Calculated properties

crystal; space group; functional; remark; result
NaTl2PuI6; R3; r2SCAN+rVV10; -; computed band gap 1.0 eV
hexagonal Ta2MgB6; P6/mmm; r2SCAN; metallic, and in good metals electrons carry most of the heat; "ratio of bulk to shear moduli (K/G) 1.09; longitudinal wave velocity 8.00 km/s; transverse elastic wave velocity vt 5.14 km/s; vm 5.64 km/s; T_Debye 806 K; minimum lattice contribution to the thermal conductivity 2.3 W/(m K)"
monoclinic Pt7Nd3Sb4; C2/m; r2SCAN; 4f levels left out; computed band gap 0.0 eV
CH4N5Cl; Cc; r2SCAN+rVV10; -; "Cl 3p orbital occupancy per atom 5.7; occupied Cl 3p band center relative to the valence band maximum -0.35 eV"
tetragonal Cr2GdSi2; I4/mmm; r2SCAN; -; "Vzz(Gd) -3.97 ×10²¹ V/m²; (Vxx − Vyy)/Vzz at the Gd site 0.00; magnitude of CQ(Gd) 122 MHz; highest nuclear quadrupole resonance frequency of gadolinium 60.9 MHz; Vzz(Cr) 1.99 ×10²¹ V/m²; (Vxx − Vyy)/Vzz at the Cr site 0.00"
monoclinic NbTeSe4; C2/c; r2SCAN+rVV10; -; "Vzz(Nb) -4.41 ×10²¹ V/m²; (Vxx − Vyy)/Vzz at the Nb site 0.14; magnitude of CQ(Nb) 34.1 MHz; highest nuclear quadrupole resonance frequency of niobium 5.67 MHz; Vzz(Te) 31.9 ×10²¹ V/m²; (Vxx − Vyy)/Vzz at the Te site 0.64"
orthorhombic BiZnMg14; Amm2; r2SCAN; metallic, and in good metals electrons carry most of the heat; "ratio of bulk to shear moduli (K/G) 2.29; longitudinal wave velocity 4.80 km/s; transverse elastic wave velocity vt 2.52 km/s; vm 2.82 km/s; T_Debye 297 K; minimum lattice contribution to the thermal conductivity 0.69 W/(m K)"
tetragonal Fe5Nb2GeB2; P4/mbm; r2SCAN; -; "product of resistivity and electron mean free path along the least favourable axis 51.3 ×10⁻¹⁶ Ω m²; spin polarization of the current 1 %"
Cu2SiO3; Cmc21; r2SCAN; -; "Cu 3d orbital occupancy per atom 9.7; occupied Cu 3d band center relative to the valence band maximum -1.68 eV; Si 3p orbital occupancy per atom 0.9; occupied Si 3p band center relative to the valence band maximum -7.08 eV; O 2p orbital occupancy per atom 5.2; occupied O 2p band center relative to the valence band maximum -5.58 eV"
triclinic C16H18N2O; P-1; r2SCAN+rVV10; -; bulk modulus K 10 GPa
monoclinic Ta2MnCa2O8; C2/c; HSE06; -; "computed direct band gap 4.45 eV; computed Eg (with SOC) 4.39 eV"
La2CuAl6Si4; R-3m; r2SCAN; -; "lightness (L*) 75; CIELAB a* (+ red, − green) 0.00; b* (CIELAB color) -1; chroma (C*ab) 1"
orthorhombic CdCaBaSe3; Cmcm; r2SCAN+rVV10 shifted to the HSE06 gap; -; "computed onset energy in excess of the band gap Eg 0.06 eV; energy at which direct absorption first reaches 10 per micrometre 3.83 eV; direct absorption coefficient at 589 nm 0.00 per μm; ideal PCE at 0.5 μm absorber thickness (direct transitions only) 7.0 %"
cubic AuIrTi6; Pm-3; r2SCAN; -; "plasma frequency ωp 3.00 eV; rms band velocity at the Fermi level 2.77 ×10⁵ m/s; interconnect figure of merit ρλ 16.3 ×10⁻¹⁶ Ω m²; spin polarization of the current 18 %"
monoclinic Al5Rh3Mg2; C2/c; r2SCAN; -; "minimum rhodium–aluminum bond distance d_min 2.50 Å; minimum magnesium–aluminum bond distance d_min 2.77 Å"
monoclinic Ga5Au; C2/m; r2SCAN; -; "average net Bader charge per Au atom -1.06 e; average net Bader charge per Ga atom 0.21 e"
rhombohedral In3B2F8; R-3m; r2SCAN; -; "ε2^inter(3 eV) 2.7; ε2^inter(5 eV) 0.80"
tetragonal BiTaTi; P4/nmm; r2SCAN+rVV10; -; density of states at the Fermi energy 0.81 per eV per atom
orthorhombic PbZn5La2; Cmcm; r2SCAN; metallic, and in good metals electrons carry most of the heat; "ratio of bulk to shear moduli (K/G) 1.64; longitudinal wave velocity 4.02 km/s; transverse elastic wave velocity vt 2.33 km/s; vm 2.59 km/s; T_Debye 275 K; minimum lattice contribution to the thermal conductivity 0.62 W/(m K)"
Sr5Si3H; I4/mcm; r2SCAN; -; "magnetic polarization J 0.044 T; DOS spin polarization at EF -72 %"
cubic AgPdScY; F-43m; r2SCAN; -; "Y 4d orbital occupancy per atom 2.2; Y 4d-band center vs. EF (occupied states) -2.22 eV; Sc 3d orbital occupancy per atom 1.7; Sc 3d-band center vs. EF (occupied states) -1.83 eV; Pd 4d orbital occupancy per atom 9.3; Pd 4d-band center vs. EF (occupied states) -3.33 eV"
trigonal CaBaLi2P2; P-3m1; r2SCAN shifted to the HSE06 gap; -; "static refractive index n(0) 2.72; high-frequency dielectric constant 7.40; real part of the complex refractive index at 589 nm 3.21; optical anisotropy Δn in the long-wavelength limit 0.202; optical anisotropy Δn (589 nm) 0.390; energy at which direct absorption first reaches 1 per micrometre 1.76 eV"
triclinic ScPSe3S; P-1; r2SCAN+rVV10; -; "ΔE_hull 8 meV per atom; cohesive energy Ec 4.07 eV atom⁻¹; mass per unit volume 3.91 g cm⁻³"
tetragonal CuIr2B2; I4/mmm; r2SCAN; -; "average Bader volume per Ir atom 16.2 Å³; average Bader volume per Cu atom 10.7 Å³; average Bader volume per B atom 5.5 Å³"